RPBE ΔSCF on r2SCAN+rVV10 geometries predicts that a surface Ru atom (bonded to 6 Al and 4 Ru, and to Si and Br of the adsorbate; 0.2 Å above the adsorbate-free surface's top heavy atom) beside reacted SiBr4 (split into BrSi (on Ru), 2 × Br (on Al and Ru) and Br (on Ru)) on pristine RuAl (110) facet (coverage 1.00 per nm²) (remark: its lab check passed, but had no case like this; other products may be lower) has a core-level Ru 3d5/2 binding-energy shift (relative to the substrate's own line) of 0.38 eV.